DFT results

crystal; symmetry; case; method; result; experiment
ZrV₅CN₅; P3m1; -1% (0001) biaxial strain; r2SCAN meta-GGA; "a-axis lattice constant 2.819 Å; c-axis length 15.74 Å; mass density 6.558 g cm⁻³; avg. NN distance r_NN 2.057 Å; shortest bond length from N to its first coordination sphere 2.025 Å; longest N–neighbour distance in the first coordination sphere 2.505 Å"; -
FeSb; Cmcm; -; GGA-PBEsol; "a-axis lattice constant 3.965 Å; b-axis length 6.812 Å; c-axis length 4.978 Å; mass density 8.774 g cm⁻³; avg. NN distance r_NN 2.542 Å; shortest bond length from Fe to its first coordination sphere 2.489 Å"; FeSb (hexagonal, P63/mmc): density 8.05 g/cm³ (X-ray diffraction)